Simulation summary

| compound | space group | functional | Wannier–Mott exciton Rydberg energy Ry* [eV] | Wannier-Mott exciton radius [Å] |
|---|---|---|---|---|
| CdGeN2 | I-42d | the Wannier-Mott model (on r2SCAN's masses and permittivity) | 0.039 | 30.4 |
| AlBe$_2$CuSe$_4$ | No. 7 | the Wannier-Mott model (on r2SCAN's masses and permittivity) | 0.070 | 16.8 |
| Al2AsP | I-42d | the Wannier-Mott model (on r2SCAN's masses and permittivity) | 0.036 | 25.8 |
| lithium metaborate | No. 122 | the Wannier-Mott model (on r2SCAN's masses and permittivity) | 0.593 | 4.3 |
| NaGe | C2/c | the Wannier-Mott model (on r2SCAN's masses and permittivity) | 0.032 | 24.5 |
| K2NaCu3P2 | R3m | the Wannier-Mott model (on r2SCAN's masses and permittivity) | 0.053 | 17.4 |
| KLiTe | P63/mmc | the Wannier-Mott model (on r2SCAN's masses and permittivity) | 0.161 | 11.2 |
| InKS$_6$Sn$_2$ | No. 12 | the Wannier-Mott model (on r2SCAN's masses and permittivity) | 0.303 | 5.2 |
| CsPRb$_2$ | No. 225 | the Wannier-Mott model (on r2SCAN's masses and permittivity) | 0.056 | 20.9 |